Simulation summary

Crystal & Symmetry & Theory & Result \\
\hline
Ni2Ca3Ge4 & #12 & r2SCAN & unscreened plasma energy of free electrons 3.90 eV; least unscreened plasma energy over polarisations 1.69 eV; lowest plasmon 14.00 eV; sunlight absorbed by an opaque piece 50 %; daylight through a 10 nm film 42 %; width of hyperbolic range 0.25 eV \\
SrRh4P2 & P42/mnm & r2SCAN & unscreened plasma energy of free electrons 4.13 eV; least unscreened plasma energy over polarisations 3.04 eV; lowest plasmon 16.31 eV; plasmonic quality −ε1/ε2 at 633 nm 0.21; sunlight absorbed by an opaque piece 38 %; daylight through a 10 nm film 18 % \\
HfSiP & #129 & r2SCAN & unscreened plasma energy of free electrons 5.38 eV; least unscreened plasma energy over polarisations 2.60 eV; lowest plasmon 19.63 eV; sunlight absorbed by an opaque piece 48 %; daylight through a 10 nm film 33 %; width of hyperbolic range 0.08 eV \\
TaNbGaC & P-6m2 & r2SCAN & unscreened plasma energy of free electrons 4.73 eV; least unscreened plasma energy over polarisations 2.76 eV; lowest plasmon 20.91 eV; sunlight absorbed by an opaque piece 47 %; daylight through a 10 nm film 25 %; width of hyperbolic range 0.00 eV \\